{"formula": "LaAg2", "sg": "P6/mmm", "xc": "DFT-PBEsol", "density of states N(E) averaged over approximately EF ± 0.2 eV [states/eV per atom]": 0.887, "average band velocity magnitude at EF [10⁵ m/s]": 4.180}
{"formula": "InAl2P3", "sg": "#156", "xc": "DFT-PBE", "remark": "doubtful", "density of states N(E) averaged over approximately EF ± 0.2 eV [states/eV per atom]": 0.348}
{"formula": "KCuMoN2", "sg": "P-4m2", "case": "-1.5% uniaxial strain along [100]", "xc": "DFT-PBE", "density of states N(E) averaged over approximately EF ± 0.2 eV [states/eV per atom]": 0.571, "elastic strain energy [meV per atom]": 1.841, "uniaxial tensile stress (negative in compression) [GPa]": -2.049}
{"formula": "S", "sg": "#221", "case": "uniaxial strain ε = +0.5% along [111]", "xc": "vdW-DF-C09", "density of states N(E) averaged over approximately EF ± 0.2 eV [states/eV per atom]": 0.458, "average band velocity magnitude at EF [10⁵ m/s]": 14.83}
{"formula": "SnTe2", "case": "2D slab", "xc": "MS2", "density of states N(E) averaged over approximately EF ± 0.2 eV [states/eV per atom]": 0.372}
{"formula": "Mg2MnZnO4", "sg": "P4mm", "xc": "AM05", "remark": "not the ground state", "density of states N(E) averaged over approximately EF ± 0.2 eV [states/eV per atom]": 0.069, "spin polarization near the Fermi level [%]": 25.31, "max. atomic spin moment ms [Bohr magnetons]": 4.249}
{"formula": "Mo", "sg": "Im-3m", "xc": "WC", "density of states N(E) averaged over approximately EF ± 0.2 eV [states/eV per atom]": 0.626, "average band velocity magnitude at EF [10⁵ m/s]": 7.834}
{"formula": "CaMn2SbBi", "sg": "#156", "case": "+1.6% uniaxial deformation along [11-20], cell otherwise fixed", "xc": "DFT (LDA)", "remark": "doubtful", "density of states N(E) averaged over approximately EF ± 0.2 eV [states/eV per atom]": 0.483}
{"formula": "TaWN2", "sg": "#156", "case": "uniaxial strain ε = -2% along [0001]", "xc": "DFT-r2SCAN", "density of states N(E) averaged over approximately EF ± 0.2 eV [states/eV per atom]": 0.657, "average band velocity magnitude at EF [10⁵ m/s]": 3.050, "elastic strain energy [meV per atom]": 4.673, "uniaxial tensile stress (negative in compression) [GPa]": -6.076}
{"formula": "NaGaSeTe", "sg": "#99", "xc": "DFT-r2SCAN", "remark": "doubtful", "density of states N(E) averaged over approximately EF ± 0.2 eV [states/eV per atom]": 0.351}
{"formula": "Cu", "sg": "Fm-3m", "lab value": "shear modulus = 46.4 GPa (annealed), Young's modulus = 117 GPa (fcc), C11 = 168 GPa (single crystal, 300 K), C12 = 121 GPa (fcc, single crystal)", "xc": "optB86b-vdW", "density of states N(E) averaged over approximately EF ± 0.2 eV [states/eV per atom]": 0.296, "average band velocity magnitude at EF [10⁵ m/s]": 11.08, "G_Hill [GPa]": 53.24, "E_Hill [GPa]": 142.8, "stiffness matrix element C11 [GPa]": 186.8, "stiffness matrix element C12 [GPa]": 132.0}
{"formula": "L10 NiFe", "sg": "P4/mmm", "case": "+1% uniaxial strain along [001]", "lab value": "unstrained Fe0.5Ni0.5 (alloy, Fm-3m): ordered moment = 2.54 μB (single crystal, for Fe, 300 K, disordered, neutron scattering)", "xc": "revPBE", "density of states N(E) averaged over approximately EF ± 0.2 eV [states/eV per atom]": 0.654, "average band velocity magnitude at EF [10⁵ m/s]": 4.597, "spin polarization near the Fermi level [%]": -50.07, "max. atomic spin moment ms [Bohr magnetons]": 2.696, "elastic strain energy [meV per atom]": 0.860, "uniaxial tensile stress (negative in compression) [GPa]": 2.191}